DFT results

compound & case & method & remark & result \\
\hline
the reaction CO2* → CO* + O* on Mo(110) precovered with 5.3 C per nm² & 1.12 nm² cell & harmonic transition-state theory on RPBE//rev-vdW-DF2 & the surface itself rearranges; the layer has a lower arrangement that the search missed & log10 of the rate constant of the forward reaction in s⁻¹ at 200 °C 7.6; log10 of the rate constant of the forward reaction in s⁻¹ at 300 °C 8.6; log10 of the rate constant of the forward reaction in s⁻¹ at 400 °C 9.4 \\
N2* → 2 N* on F-precovered Ru(0001) (11.8 F/nm²) & 1.02 nm² cell & harmonic transition-state theory on rev-vdW-DF2 & this method missed its lab check on clean surfaces' barriers & log10 of the rate constant of the forward reaction in s⁻¹ at 200 °C -24.2; log10 of the rate constant of the forward reaction in s⁻¹ at 300 °C -17.9; log10 of the rate constant of the forward reaction in s⁻¹ at 400 °C -13.5; log10 kb (s⁻¹ per site, unit coverages) at 300 °C -16.7; log10 of the reactive sticking probability at 300 °C, assuming no blocking by the layer -30.3 \\